First-principles data

substrate-free ZrO₂ film 6 cation layers thick, cut parallel to the (100) plane of the non-polar Pbcn crystal, orientation given for a 5.0 × 5.6 × 5.2 Å bulk cell, each surface carrying 1 adsorbed HF per 29 Å²
functional: HSE06 on r2SCAN+rVV10 geometries
remark: not checked against measurements
energy of the crystal that it was cut from relative to the bulk monoclinic (P21/c) phase: 112.1 meV per cation

unsupported (101) nanosheet comprising 8 cationic layers of orthorhombic Pca21-Hf₀.₅Zr₀.₅O₂, P_s along c, interleaved Hf and Zr atomic layers, double-sided HF adsorption, 3 per side per 37 Å² cell
functional: r2SCAN+rVV10
remark: not checked against measurements
energy of the crystal that it was cut from relative to the bulk monoclinic (P21/c) phase: 38.7 meV per cation

unsupported (001) nanosheet comprising 2 cationic layers of orthorhombic Pca21-HfO₂, polar along c, each face carrying 2 H₂O per 26 Å² surface cell
functional: PBEsol on r2SCAN+rVV10 geometries
remark: not checked against measurements
energy of the crystal that it was cut from relative to the bulk monoclinic (P21/c) phase: 60.0 meV per cation